At the r²SCAN+rVV10 level, monoclinic Au2HfTe3 (space group P2_1/m, No. 11) shows a states at the Fermi level per eV per atom of its element (Au 5d) of 0.029, a states at the Fermi level per eV per atom of its element (Hf 5d) of 0.28, a states at the Fermi level per eV per atom of its element (Te 5s) of 0.004 and a states at the Fermi level per eV per atom of its element (Te 5p) of 0.091.
At the r²SCAN level, orthorhombic AlTi5 (space group Cmmm, No. 65) shows a states at the Fermi level per eV per atom of its element (Ti 3d) of 0.85 and a states at the Fermi level per eV per atom of its element (Al 3p) of 0.18.
According to r²SCAN, Hf2VCo3 (space group R-3m) has a states at the Fermi level per eV per atom of its element (Hf 5d) of 0.70, a states at the Fermi level per eV per atom of its element (V 3d) of 0.93 and a states at the Fermi level per eV per atom of its element (Co 3d) of 0.71.
According to r²SCAN, orthorhombic AuNZr2 (space group Cmcm, No. 63) has a states at the Fermi level per eV per atom of its element (Zr 4d) of 0.37, a states at the Fermi level per eV per atom of its element (Au 5d) of 0.044 and a states at the Fermi level per eV per atom of its element (N 2p) of 0.047.
At the r²SCAN level, orthorhombic Mo2N (space group Pmmn, No. 59) shows a states at the Fermi level per eV per atom of its element (Mo 4d) of 0.45 and a states at the Fermi level per eV per atom of its element (N 2p) of 0.063.
According to r²SCAN, Hf4Fe2Ga5 (space group P2/m) has a states at the Fermi level per eV per atom of its element (Hf 5d) of 0.57, a states at the Fermi level per eV per atom of its element (Fe 3d) of 0.69, a states at the Fermi level per eV per atom of its element (Ga 4s) of 0.025 and a states at the Fermi level per eV per atom of its element (Ga 4p) of 0.27.
According to r²SCAN, La2AgZn (space group Pmm2) has a states at the Fermi level per eV per atom of its element (La 5d) of 0.94, a states at the Fermi level per eV per atom of its element (La 4f) of 0.12, a states at the Fermi level per eV per atom of its element (Ag 4d) of 0.062 and a states at the Fermi level per eV per atom of its element (Zn 3d) of 0.012.
At the r²SCAN level, rhombohedral Co12Fe5Y2 (space group R-3m, No. 166) shows a states at the Fermi level per eV per atom of its element (Y 4d) of 0.45, a states at the Fermi level per eV per atom of its element (Fe 3d) of 0.51 and a states at the Fermi level per eV per atom of its element (Co 3d) of 0.83.
According to r²SCAN, orthorhombic AlAuCu (space group Ama2, No. 40) has a states at the Fermi level per eV per atom of its element (Cu 3d) of 0.076, a states at the Fermi level per eV per atom of its element (Au 5d) of 0.063 and a states at the Fermi level per eV per atom of its element (Al 3p) of 0.29.
According to r²SCAN, tetragonal In5NiSr (space group P4/mmm, No. 123) has a states at the Fermi level per eV per atom of its element (Sr 4d) of 0.36, a states at the Fermi level per eV per atom of its element (Ni 3d) of 0.45, a states at the Fermi level per eV per atom of its element (In 5s) of 0.078 and a states at the Fermi level per eV per atom of its element (In 5p) of 0.30.
At the r²SCAN+rVV10 level, rhombohedral GeLa8P3Te4 (space group R-3m, No. 166) shows a states at the Fermi level per eV per atom of its element (Te 5p) of 0.074.
According to r²SCAN, monoclinic Au12In5Si2 (space group C2/m, No. 12) has a states at the Fermi level per eV per atom of its element (Au 5d) of 0.064, a states at the Fermi level per eV per atom of its element (In 5s) of 0.084, a states at the Fermi level per eV per atom of its element (In 5p) of 0.27 and a states at the Fermi level per eV per atom of its element (Si 3p) of 0.30.
At the r²SCAN level, hexagonal GeMn3Si2Ti3 (space group P-62m, No. 189) shows a states at the Fermi level per eV per atom of its element (Ti 3d) of 0.58, a states at the Fermi level per eV per atom of its element (Mn 3d) of 0.37, a states at the Fermi level per eV per atom of its element (Ge 4s) of 0.017, a states at the Fermi level per eV per atom of its element (Ge 4p) of 0.32 and a states at the Fermi level per eV per atom of its element (Si 3p) of 0.15.
At the r²SCAN level, tetragonal MoNi12Zn3 (space group P4/mmm, No. 123) shows a states at the Fermi level per eV per atom of its element (Mo 4d) of 0.70, a states at the Fermi level per eV per atom of its element (Ni 3d) of 0.62 and a states at the Fermi level per eV per atom of its element (Zn 3d) of 0.016.
According to r²SCAN, rhombohedral Pd2Y4Zn (space group R-3m, No. 166) has a states at the Fermi level per eV per atom of its element (Y 4d) of 0.74, a states at the Fermi level per eV per atom of its element (Pd 4d) of 0.12 and a states at the Fermi level per eV per atom of its element (Zn 3d) of 0.015.
According to r²SCAN+rVV10, monoclinic Bi5In5Mg2 (space group C2/m, No. 12) has a states at the Fermi level per eV per atom of its element (In 5s) of 0.15, a states at the Fermi level per eV per atom of its element (In 5p) of 0.20, a states at the Fermi level per eV per atom of its element (Bi 6s) of 0.025 and a states at the Fermi level per eV per atom of its element (Bi 6p) of 0.33.
According to r²SCAN, cubic Pt4Sn12Sr (space group Im-3, No. 204) has a states at the Fermi level per eV per atom of its element (Sr 4d) of 0.29, a states at the Fermi level per eV per atom of its element (Pt 5d) of 0.13, a states at the Fermi level per eV per atom of its element (Sn 5s) of 0.042 and a states at the Fermi level per eV per atom of its element (Sn 5p) of 0.49.
According to r²SCAN, orthorhombic AgNi5Zn6 (space group Cmmm, No. 65) has a states at the Fermi level per eV per atom of its element (Ni 3d) of 0.34, a states at the Fermi level per eV per atom of its element (Ag 4d) of 0.036 and a states at the Fermi level per eV per atom of its element (Zn 3d) of 0.008.
At the r²SCAN level, orthorhombic Au14GaPd (space group Amm2, No. 38) shows a states at the Fermi level per eV per atom of its element (Pd 4d) of 0.34, a states at the Fermi level per eV per atom of its element (Au 5d) of 0.094, a states at the Fermi level per eV per atom of its element (Ga 4s) of 0.11 and a states at the Fermi level per eV per atom of its element (Ga 4p) of 0.56.
At the r²SCAN level, orthorhombic Ir5Si3Zr2 (space group Cmc2_1, No. 36) shows a states at the Fermi level per eV per atom of its element (Zr 4d) of 0.44, a states at the Fermi level per eV per atom of its element (Ir 5d) of 0.41 and a states at the Fermi level per eV per atom of its element (Si 3p) of 0.11.
At the r²SCAN level, Ti2CuSn (space group P4/mmm) shows a states at the Fermi level per eV per atom of its element (Ti 3d) of 0.44, a states at the Fermi level per eV per atom of its element (Cu 3d) of 0.073, a states at the Fermi level per eV per atom of its element (Sn 5s) of 0.004 and a states at the Fermi level per eV per atom of its element (Sn 5p) of 0.079.
According to r²SCAN, orthorhombic AgMgZn (space group Immm, No. 71) has a states at the Fermi level per eV per atom of its element (Ag 4d) of 0.030 and a states at the Fermi level per eV per atom of its element (Zn 3d) of 0.005.
According to r²SCAN+U, CaCu3Mn3RuO12 (space group R-3) has a states at the Fermi level per eV per atom of its element (Ca 3d) of 0.018, a states at the Fermi level per eV per atom of its element (Cu 3d) of 0.044, a states at the Fermi level per eV per atom of its element (Mn 3d) of 0.35, a states at the Fermi level per eV per atom of its element (Ru 4d) of 1.32 and a states at the Fermi level per eV per atom of its element (O 2p) of 0.099.
At the r²SCAN level, CaNiCuGe2 (space group I-4m2) shows a states at the Fermi level per eV per atom of its element (Ca 3d) of 0.37, a states at the Fermi level per eV per atom of its element (Ni 3d) of 0.78, a states at the Fermi level per eV per atom of its element (Cu 3d) of 0.16, a states at the Fermi level per eV per atom of its element (Ge 4s) of 0.044 and a states at the Fermi level per eV per atom of its element (Ge 4p) of 0.45.